DFT results

Calculations on Ga4AlP4Sb (Imm2, #44) with HSE yield a calculated band gap E_g of 1.40 eV.
Calculations on N2O (Pnma, #62) (pressure: 1 GPa) with TASK yield a calculated band gap E_g of 7.13 eV.